## ordered Mg$_{0.25}$Hg$_{0.75}$Te (P-43m)
DFT (r2SCAN) results
Hill shear modulus: 13.73 GPa
polycrystalline Young's modulus (Hill): 36.91 GPa
second-order elastic constant C$_{11}$: 50.07 GPa
second-order elastic constant C$_{12}$: 33.99 GPa
second-order elastic constant C$_{44}$: 19.66 GPa